HSE06 hybrid DFT predicts that Sc<sub>6</sub>GeSe<sub>2</sub>S<sub>3</sub> in C2/m, no. 12 (remark: doubtful: it includes the strain energy of another functional's geometry) has a ΔE<sub>f</sub> of -1.80 eV per atom.
r2SCAN meta-GGA gives RbLaSiC4N8 in I-4 a computed largest gap near E<sub>F</sub> of 4.649 eV and a computed HOMO-LUMO gap of 4.649 eV.
DFT (PBEsol) predicts that a Ti-on-Sb substitution (Ti<sub>Sb</sub>) in a sheet of SbBO<sub>3</sub> (site fraction 1/6) has a cell spin magnetic moment of 1 μ_B and a highest spin moment of any atom of 0.588 μ_B.
HSE06 hybrid DFT gives a neutral Ag vacancy in AuAgIn4 in P4/mmm (24-atom cell, from the pure elements) (remark: doubtful: it includes the strain energy of another functional's geometry) a formation energy E<sub>f</sub> of 0.54 eV.